DFT results

- Al3Co5W2 in R-3m, #166: r2SCAN meta-GGA largest atomic moment 1.33 μB, magnetisation 0.56 T, size of the spin polarisation at Fermi level 100 %, lead of parallel spins over the best other order 43 meV per magnetic atom
- NiMnI2 in R3m: r2SCAN+rVV10 largest atomic moment 4.12 μB, magnetisation 0.00 T, lead of parallel spins over the best other order -1 meV per magnetic atom